DFT results

Sr-substituted rocksalt CaO (4 Sr_Ca per 16-f.u. cell), one special quasirandom structure, stress-free | r²SCAN+rVV10 (remark: not checked against measurements) | ΔE_mix vs. 0.75 CaO + 0.25 SrO, both rock salt 53.6 meV per formula unit